Simulation summary

crystal; space group; case; method; remark; cell spin magnetic moment [μ_B]; largest single-site spin moment (m_max) [μ_B]
GeSi3; P3m1; P replacing Si (P_{Si}) (site 6 of 9), dopant: P, 2.78%; SCAN; doubtful: the moment doesn't fit the electron count, so bands are partly filled on this k-mesh; 0.756; 0.036
epsilon-iron monosilicide; P2_13; P replacing Si (P_{Si}), dopant: P, 25%; DFT (PBEsol); -; 1; 0.291
InGaS3; R32; Ge replacing Ga (Ge_{Ga}), dopant: Ge, 12.5%; DFT (PBEsol); doubtful; 0.906; 0.129
Sn2SSe3; P3m1; Bi substituting for Sn (next to 6 Se), 12.5% Bi; hybrid DFT (HSE06); doubtful; 0.500; 0.052